DFT results

| Crystal | Space group | Method | Room-temperature resistivity [μΩ·cm] |
|---|---|---|---|
| cubic Laves phase LuAl2 | Fd-3m | r²SCAN | 21.0 |